Simulation summary

We ran HISS on RbRaF6 (space group P-3, no. 147) (remark: doubtful: it includes the strain energy of another functional's geometry) and found that its energy relative to the Pm-3 ordering is -221.7 meV per atom.
We ran mBEEF on TiZr6Bi (space group P-3, no. 147) (remark: doubtful: it includes the strain energy of another functional's geometry) and found that its energy relative to the Pm-3 ordering is -3.602 meV per atom.
When Ti6PdSn (space group P3, no. 143) is calculated with optB88-vdW (remark: doubtful: it includes the strain energy of another functional's geometry), the energy relative to the Pm-3 ordering is -25.42 meV per atom.